Computed values

At the DFT-PBEsol level, IrMo4Al5 (P4/mmm) shows a lowest optical phonon at the zone centre (negative if imaginary) of 47.24 cm⁻¹.
At the optB88-vdW level, LaCo2P (Cmmm) (spins ferromagnetic) shows a net magnetic moment of 0.04 μB/atom.